Computed values

1. Sc2AlSi2 [Immm]: DFT-r2SCAN computed band gap 0.00 eV
2. RbPbAs [P3m1]: DFT-HSE06 computed band gap 0.66 eV